Computed values

## NiCuAl$_{2}$ (Cmme)
r²SCAN+rVV10 results
formation enthalpy: -0.4 eV per atom

## TiNbN$_{2}$ (P4/mmm), -1.6% biaxial strain in the (001) plane
vdW-DF-cx results
V/N: 10 Å^3/atom

## NbCdI$_{4}$ (C2/m), +0.75% shear strain between [001] and [010]
rev-vdW-DF2 results
electronic DOS in a window of about ±0.2 eV centered on the Fermi energy: 0.710 states/eV per atom
elastic strain energy: 0.100 meV per atom
τ$_{shear}$: 0.129 GPa

## KCaBi (P4/nmm)
WC results
computed E$_{gap}$: 1.0 eV

## Ta$_{3}$Co$_{5}$ (Cmmm), -1.2% uniaxial strain along [010]
r²SCAN results
maximum first-shell bond length around cobalt: 2.738 Å
average transverse strain: 0.409 %

## C$_{10}$H$_{11}$NTe (P$\bar{1}$), at 2 GPa
DD-RSH-CAM results
computed direct band gap: 4.719 eV

## In4AlN5 (Cm), -0.5% biaxial strain in the (001) plane
PET-OMat-S+D3(BJ) (machine-learned potential) results
elastic strain energy: 0.463 meV per atom
average in-plane stress (σ$_{xx}$ + σ$_{yy}$)/2 (tensile > 0): -1.022 GPa

## Ga$_{2}$AlAs$_{3}$ (Cmc2$_{1}$)
SevenNet-l3i5 (machine-learned potential) results
V/N: 24 Å^3/atom

## RhSbS (Pmn2$_{1}$), on the lattice of RhAsS
PET-MAD-S 1.6 (machine-learned potential) results
shear modulus (VRH average): 73.75 GPa
polycrystalline Young's modulus (Hill): 199.6 GPa
Hill-averaged Poisson ratio: 0.353
longitudinal sound speed in the polycrystalline material: 6.209 km s⁻¹
aggregate shear-wave velocity V$_{S}$: 2.956 km s⁻¹
θ$_{D}$^el: 386.2 K

## K$_{3}$AlF$_{6}$ (R$\bar{3}$)
HSE results
computed E$_{gap}$: 8.7 eV

## Rh2CoPtAl4 (R-3m), -2% biaxial strain in the (0001) plane
GGA-PBEsol results
net magnetic moment μ: 0.1 μB per atom

## C$_{12}$H$_{10}$CuN$_{12}$ (P$\bar{1}$)
HSE06+D3(BJ) results
remark: doubtful: it includes the strain energy of another functional's geometry
formation enthalpy: 0.1 eV per atom